Calculated properties

At the r2SCAN+rVV10 level, La2ScZrSb4 (P2/m) shows a ρλ product along the least favorable axis of 31.0 ×10⁻¹⁶ Ω m².

At the r2SCAN+U level, Fe₄Ac₃BaO₁₂ (#38) shows a magnetization M of 0.00 Bohr magnetons per atom.

According to DFT (r2SCAN), Sc8FeGa3 (P63mc) has a formation enthalpy of -0.42 eV/atom.

At the r2SCAN+rVV10 shifted to the HSE06 gap level, LaAtBr₂ (#11) shows a n (E ∥ a, λ = 589 nm) of 2.23, a refractive index n_b at 589 nm of 2.33 and a refractive index at 589 nm normal to the ab plane of 2.33.

According to r2SCAN+rVV10, Ba3In2SnBi6 (P-3m1) has a ρλ product along the least favorable axis of 63.7 ×10⁻¹⁶ Ω m².

According to DFT (r2SCAN), In₂RhZr (#139) has a formation enthalpy of -0.54 eV/atom.

According to DFT (r2SCAN), Y3RhPt2Zn2Sn (Amm2) has a reflectance dip wavelength of 520 nm and a R at the reflectance dip of 44 %.

According to DFT (r2SCAN), CsCrTeO6 (P312) has an average volume per atom of 16.9 A^3/atom.

According to r2SCAN shifted to the HSE06 gap, NpCa₂SrN₄ (#74) has a n(0) of 2.50, an electronic contribution to the dielectric constant of 6.26, a RI at 589 nm of 2.72, a double refraction at long wavelengths of 0.186, a refractive-index anisotropy at 589 nm of 0.204 and a direct optical absorption onset E_onset at 1 μm⁻¹ of 2.52 eV.

According to DFT (r2SCAN), ZnPt₅ (#12) has an absorption cross section per particle volume (C_abs/V) for a small sphere immersed in water, 400 to 700 nm of 14 μm²/μm³ and an absorption cross section per particle volume (C_abs/V) for a small sphere immersed in water, 700 to 1350 nm of 2.6 μm²/μm³.

At the DFT (r2SCAN) level, Al₄Pt₃RhY₂ (#115) shows a 3p-projected electron count per Al site in the occupied bands of 2.2 and an occupied Al 3p band centre relative to E_F of -3.43 eV.

At the DFT (r2SCAN) level, LiRh3 (Imm2) shows a rigidity modulus of 91.4 GPa, an E of 238 GPa, a Poisson ratio of 0.30, a theoretical density of 9.91 g/cm3, a bulk modulus of elasticity of 199 GPa and an elastic anisotropy (universal index) of 0.35.